Computed values

rev-vdW-DF2 predicts that a two-dimensional crystal of tantalum disulfide (bilayer, one layer rotated by 180°, S directly above Ta) has a near-Fermi-level density of states (DOS, window half-width ≈ 0.2 eV) of 0.797 states/eV per atom and a bilayer binding energy of 0.361 J/m2.
rVV10 predicts that a two-dimensional crystal of SnZnS2 (180°-twisted bilayer with S in the hollow position) has a near-Fermi-level density of states (DOS, window half-width ≈ 0.2 eV) of 0.381 states/eV per atom and a bilayer binding energy of 0.467 J/m2.
rev-vdW-DF2 gives a sheet of HfBiTe (two layers, parallel, Te over Hf) a near-Fermi-level density of states (DOS, window half-width ≈ 0.2 eV) of 0.469 states/eV per atom and a bilayer binding energy of 0.374 J/m2.
v2-sregTM gives a sheet of TaNbCSe2 (two layers, parallel, Se over Nb) (remark: doubtful) a near-Fermi-level density of states (DOS, window half-width ≈ 0.2 eV) of 0.232 states/eV per atom.